{"formula": "O vacancy near the interface between amorphous HfO2 and monolayer WS2, HfO2 on top", "case": "a-HfO2 side, 5.1 Å from interface 2, site with 3 Hf nearest neighbors", "xc": "HSE06+D3(BJ)", "remark": "one site in one model; one charge is only metastable; this method missed its lab check", "vertical level above valence band of monolayer WS2 (charge 0 to +1) [eV]": 1.36, "relaxation energy after the vertical transition (charge 0 to +1) [eV]": 0.99, "mass-weighted displacement ΔQ between the charge states (+1/0) [amu^½ Å]": 4.3}